Computed values

Within HSE, Ga2TeSe4 (I4/m) (-1% uniaxial strain along [001]) is found to have a calculated energy band gap of 2.28 eV.
Ti3Co4Al (P4/mmm) was studied in DFT-LDA, where its magnetic moment per atom equals 0.19 μ_B/atom.
Within PET-OMat-S (machine-learned potential), Al3CrNi2O8 (R-3m) (remark: without LO-TO splitting) is found to have a highest Γ-point phonon frequency of 715 1/cm.
ZnCu2GeS4 (Ama2) (-0.75% biaxial strain in the (100) plane) was studied in HSE, where its calculated energy band gap equals 0.00 eV. When unstrained ZnCu2GeS4 (orthorhombic, Pmn21) is measured, the band gap is 2.1 eV.
Within GGA-PBEsol, Ba9Te2SeC9 (P-62m) is found to have a directional harmonic mean hole mass ⟨1/m_h*⟩⁻¹ of 1.471 m₀.
Within HSE, Ni2PdCu3Fe6 (P4/mmm) (-1.5% biaxial strain in the (001) plane) is found to have a calculated energy band gap of 0.00 eV.
Ru2Mo3 (R-3m) was studied in r²SCAN, where its formation enthalpy equals 0.25 eV per atom.
SnMnS4 (P2/m) (spins alternating (100) planes) was studied in r²SCAN+rVV10 (remark: doubtful: the gap is so narrow that the bands may be crossed or inverted), where its calculated energy band gap equals 0.11 eV.
ScHI2 (R3m) was studied in rVV10 (remark: without LO-TO splitting), where its highest Γ-point phonon frequency equals 871 1/cm.
W4C3 (R-3m) was studied in HSE12+SOC, where its density of states N(E) averaged over approximately E_F ± 0.2 eV equals 0.349 states/eV per atom.
Within GGA-PBEsol, GaB2P3 (Imm2) is found to have a volume of 14.0 Å^3/atom.
Within HSE, Cu2Pt3Fe (P4/mmm) is found to have a magnetic moment per atom of 0.72 μ_B/atom.
NiBa2Ge2O7 (P-421m) was studied in r²SCAN, where its volume equals 16.3 Å^3/atom.
TiCaF6 (Fm-3m) was studied in HSE, where its calculated energy band gap equals 6.99 eV.
ZnPt5Fe2 (I4/mmm) (on the lattice of Fe2Ni5Zn) was studied in optPBE-vdW, where its magnetic moment per atom equals 0.43 μ_B/atom.
CdMoN2 (P63mc) was studied in GGA-PBEsol, where its calculated energy band gap equals 0.00 eV.
NbRbO3 (R3m) (on the lattice of KNbO3) was studied in GGA-PBEsol, where its Hill shear modulus equals 58.15 GPa, its Young's modulus (Voigt–Reuss–Hill average) equals 155.2 GPa, its second-order elastic constant C11 equals 277.5 GPa, its second-order elastic constant C12 equals 112.2 GPa and its second-order elastic constant C13 equals 87.52 GPa.
Within r²SCAN, Zn4FeSc2Ge2 (I4/mmm) (spins alternating (101) planes) is found to have a volume of 16.9 Å^3/atom.
Within PBEsol+DMFT, Fe2Pd2Ni3 (C2/m) (+0.8% biaxial strain in the (001) plane) is found to have a calculated energy band gap of 0.00 eV.
Ga3RuMn2 (P4/mmm) was studied in MS-PBEl, where its density of states N(E) averaged over approximately E_F ± 0.4 eV equals 0.572 states/eV per atom and its largest atomic spin magnetic moment equals 3.408 μB.
Within r²SCAN, Al10Pt2WMoNb2 (Fmm2) (at 5 GPa) is found to have a density of states N(E) averaged over approximately E_F ± 0.4 eV of 0.404 states/eV per atom.
Within GFN1-xTB (tight binding), Al6BAs7 (R3m) is found to have a volume of 20.5 Å^3/atom.
CSi7 (R-3m) was studied in vdW-DF2, where its density of states N(E) averaged over approximately E_F ± 0.4 eV equals 0.093 states/eV per atom.
Within G0W0+BSE, TaBiBa2O6 (C2/m) (-0.75% uniaxial strain along [001]) is found to have a reflectivity at 589 nm of 16.77 % and a refractive index at 589 nm of 2.387.